Q: What does r2SCAN on HSE06 geometries give for a Pd dopant on an Al site (Pd_Al) in 2H-aluminum nitride (charge -1, spin 1, about Cs symmetry, nucleus: N with 3 Al at 1.84 to 1.85 Å and 1 Pd at 2.13 Å, 2.13 Å from the atom with the most spin, mean of 2 alike)?
A: The CQ(¹⁴N) is 1.95 MHz and the site spin magnetisation (Voronoi-cell integration) is 0.219 electrons.

Task: estimate the r2SCAN molecular dynamics result for a knocked-on carbon atom in hexagonal silicon carbide (P63mc, no. 186) (4H structure, 0 K, supercell of 192 atoms, struck atom 4-fold coordinated by Si on one of the symmetry-distinct sites, initial kinetic energy 32.6 eV, directed ≈3° from [10-10] and 59° from the line to a bonded atom, aimed 0.7 Å wide of the Si atom 3.5 Å down the path, one simulation).
Answer: kinetic energy of the primary knock-on atom at 24.41 fs 5.61 eV, kinetic energy of the primary knock-on atom at 36.66 fs 1.56 eV, kinetic energy of the primary knock-on atom at 53.38 fs 0.29 eV, kinetic energy of the primary knock-on atom at 82.24 fs 0.78 eV, kinetic energy of the primary knock-on atom at 120.58 fs 0.27 eV and kinetic energy of the primary knock-on atom at 181.03 fs 0.02 eV

Task: estimate the harmonic transition-state theory on rev-vdW-DF2 result for the surface reaction SiH4_ads → SiH3_ads + H_ads on Mo(110) with 6.2 × 10¹⁴ cm⁻² of preadsorbed I (1.12 nm² of surface per periodic cell) (remark: this method missed its lab check on clean surfaces' barriers; any barrier to entering the layer is left out; the saddle is mainly another motion than the bond's breaking).
Answer: log10 of the reactive sticking probability at 300 °C, assuming no blocking by the layer -2.0

Q: What does LAK on r2SCAN geometries give for an O atom (bonded to 2 Ga and 1 Zn; 3.79 Å from the defect) at interstitial H (charge +1; as a hydroxyl; nearest metals Zn at 2.3 Å, Zn at 2.4 Å, Ga at 2.6 Å, Zn at 2.7 Å and Zn at 3.1 Å) in a-GaZnO (Ga:Zn = 1:2) (remark: such values missed their lab check; a learned potential made the glass; includes a lasting rearrangement of the glass)?
A: The oxygen-17 quadrupolar coupling C_Q is 3.54 MHz.

Task: estimate the r2SCAN+rVV10//rev-vdW-DF2 result for the reaction Hf(NH)Br3* → HfBr3* + NH* on Hf/N-terminated HfN(100) (remark: the same calculation in rev-vdW-DF2 missed its lab check; only an estimate, as no saddle converged).
Answer: activation barrier relative to the adsorbed reactant 2.51 eV

Q: What does r2SCAN give for an In atom (bonded to 5 O; to 6 O without the defect; 2.31 Å from the defect) at an O vacancy (charge 0; the missing O was bonded to 4 In; nearest metals In at 1.7 Å, In at 1.9 Å, In at 2.3 Å, In at 2.4 Å and Ga at 3.5 Å) in a-InGaO (In:Ga = 2:1) (remark: such values missed their lab check, which had only other elements; a learned potential made the glass; it may ionize in a larger cell)?
A: The ¹¹⁵In nuclear quadrupole coupling constant (C_Q) is 185 MHz and the asymmetry parameter η of the electric field gradient tensor is 0.21.

Task: estimate the HISS result for a Mn dopant on a Ti site (Mn_Ti) in anatase titania (N↑ − N↓ equivalent to 2 μB at q = +1 and 3 μB at q = 0) (remark: the same atoms are lower as another defect; the spin is unsure; may be a broken-symmetry spin state; the host also self-traps holes; such barriers missed their lab check, and real ones can be far lower).
Answer: Eb,p (classical, CC diagram, q = 0 before capture) 0.01 eV and Marcus hole-capture barrier, q = 0 0.01 eV

Q: What does ωB97X-D3(BJ) give for the gas-phase oxidative addition Rh(acac)(cod) + CH4 → RhH(acac)(CH3)(cod) (acac: acetylacetonate, cod: 1,5-cyclooctadiene) (remark: a species has a lower, rearranged form)?
A: The partial charge on the product's rhodium atom (Hirshfeld scheme) is 0.42 e.

Task: estimate the HSE06 result for a Zn vacancy with added 2 H near the interface of amorphous Al2O3 on ZnO(11-20) (within ZnO, 2.3 Å from interface no. 1) (remark: one site in one model).
Answer: total spin magnetisation in charge state +2 0.00 μB

Task: estimate the rev-vdW-DF2//r2SCAN+rVV10 result for the reaction O-ZnMe* + O3 → O-Zn(OOOMe)* (oxidant's insertion; following O-H* + ZnMe2 → O-ZnMe* + CH4; the grafted Zn is bonded to one O of the surface) on OH-terminated α-cristobalite SiO2(101), 4.9 single SiOH/nm² (cell cross-section 1.63 nm² parallel to the surface) (remark: not checked against measurements; a spin crossing wasn't calculated; one determinant describes ozone poorly).
Answer: ETS relative to separated reactants -0.38 eV and reverse barrier height Eb,rev 1.96 eV

Task: estimate the r2SCAN+rVV10 result for Ni_4 on hydroxylated m-HfO2(-111) (2.3 terminal and 2.3 bridging OH groups per nm²) (not reacted with the substrate) (remark: this method missed its lab check).
Answer: energy change on going from the flat-lying to the heaped or upright form 0.02 eV

Task: estimate the HSE06 on r2SCAN geometries result for an In atom (bonded to 5 O at 2.05 to 2.28 Å) in amorphous 1:2:1 indium-gallium-zinc oxide (quenched, defect-free, sample ID 5) (remark: such values missed their lab check, which had only other elements; a learned potential made the glass).
Answer: ¹¹⁵In nuclear quadrupole coupling constant (C_Q) 101 MHz